ReO2Cl2⁺ → Cl⁺ + ReO2Cl in the gas phase; ωB97M-V//ωB97X-D3(BJ) (remark: not checked against measurements); reaction energy for dissociation at 0 K 7.10 eV
CoGa3 (space group P42/mnm), r2SCAN structure; HSE06; ballistic conductance per unit area across the (001) plane 0.216 ×10¹⁵ S/m²; ballistic conductance per unit area across the (100) plane 0.212 ×10¹⁵ S/m²; ballistic conductance per unit area across the (110) plane 0.198 ×10¹⁵ S/m²; ballistic conductance per unit area across the (101) plane 0.203 ×10¹⁵ S/m²; ballistic conductance per unit area across the (111) plane 0.207 ×10¹⁵ S/m²
silanol-terminated SiO2 (α-cristobalite, (101) face) with 4.9 single ≡Si–OH sites per nm², reacted butanal (turned into C4H9O2 (with OH from the slab, on Si)), coverage 0.61 per nm²; r²SCAN on r²SCAN+rVV10 geometries (remark: other products may be lower); change in the vacuum energy level from the adsorbate-free to the adsorbate-covered surface -0.14 eV
triclinic Cu2Mo3Se4 (space group P-1), r2SCAN structure, axes a < b < c; HSE06; v_F (Fermi-surface average) 2.27 ×10⁵ m/s
amorphous In-Ga-Zn oxide (In:Ga:Zn = 4:1:1), In atom (with a share of the trapped electrons; neighbours O at 2.06, 2.20, 2.25 and 2.38 Å; nearest metal In at 2.92 Å; 1.62 Å from the defect) at an O vacancy holding one H (charge -1; as H on metal; the missing O was bonded to 3 In and 1 Ga; nearest metals In at 1.6 Å, In at 1.7 Å, In at 2.5 Å, In at 3.3 Å and In at 3.4 Å); LAK on r²SCAN geometries (remark: such values missed their lab check, which had only other elements; a learned potential made the glass; it may ionize in a larger cell; metals trap two of the electrons, and in HSE06 such forms are almost never as stable as charge +1); C_Q (e²qQ/h) of ¹¹⁵In -279 MHz; asymmetry parameter η of the electric field gradient tensor 0.34
lutetium-doped zinc blende AlN, 4.17 at.% on the cation sublattice, stress-free, one quasi-random Al46Lu2N48 cell; HSE06 on r²SCAN+rVV10 geometries (remark: not checked against measurements); energy above the wurtzite phase 58.9 meV per formula unit
beta-Si3N4, argon diffusing interstitially, path: the lowest for long-range travel along one line, charge 0; r²SCAN (remark: not checked against measurements); lowest principal component of the activation elastic dipole tensor, transition state minus the orientation average of the ground state (positive if the crystal expands) -0.7 eV; middle eigenvalue of ΔP = P_saddle − ⟨P_ground state⟩, with ⟨ ⟩ the average over orientations (positive for lattice expansion) 0.2 eV; maximum eigenvalue of the elastic dipole difference P_saddle − ⟨P_gs⟩, with ⟨ ⟩ the average over orientations (positive = expansive) 0.2 eV
HCl/hydroxylated In2O3(111) (bixbyite, 4.5 HCl per nm² adsorbed on a surface with 3.4 bridging OH per nm²), 1.78 nm² cell; HSE06//r²SCAN+rVV10 (remark: a rebuilt layer, which a real surface needn't reach); surface-modification-induced change in vacuum level relative to the electrostatic potential at the slab center 2.22 eV
In-Ga-Zn oxide (amorphous, 4:2:3 metal atomic ratio), O atom (neighbours In at 2.07 Å (which has 5 O), In at 2.12 Å (6 O), In at 2.14 Å (6 O)), defect-free, quenched sample 3, 1 eV broadening, energy scale calibrated to ZnO's measured peak; r²SCAN with half a core hole (remark: such values missed their lab check; a learned potential made the glass); photon energy at which the O K-edge absorption cross section first reaches 0.25 Mb 531.05 eV; center of gravity of the O K-edge absorption from 528 to 548 eV 538.33 eV; O K-edge NEXAFS peak position (1st of 3) 532.9 eV; energy position of oxygen K-edge XANES peak 2 of 3 538.4 eV; position of the 3rd of 3 oxygen K-edge X-ray absorption peaks 540.8 eV
B + Cd system (two neutral atoms in free space), lowest electronic state found, relative to the separate atoms; scalar-relativistic MP2 (remark: not checked against measurements); interatomic potential at 1.5 Å 5.099 eV; interatomic potential at 1.6 Å 3.174 eV; interatomic potential at 1.8 Å 1.017 eV; interatomic potential at 2 Å 0.673 eV; interatomic potential at 2.2 Å 0.341 eV
3L MoSe2/WSe2/MoSe2 (AbA BcB AbA, bottom → top), sites lettered from the bottom, anions in capitals, strained to a common lattice; LDA (remark: not checked against measurements); in-plane lattice parameter a 3.247 Å; electrostatic potential of the top vacuum region relative to the bottom one 0.0 mV; out-of-plane 2D polarisation (positive upwards) 0.000 pC/m
bare Ru(0001), bis(ethylcyclopentadienyl)ruthenium adsorbed on a full inhibitor layer of N,N-dimethylaniline (bound by PhNMe2 → C8H10N* + ½ H2; 1.9 per nm²), less one molecule per cell,, 1.57 nm² cell, gas at 10 Pa; transition-state theory on r²SCAN+rVV10 (remark: not checked against measurements; with estimated vibrations); lg θ_eq for molecular adsorption at 250 °C, with no reactions considered -4.1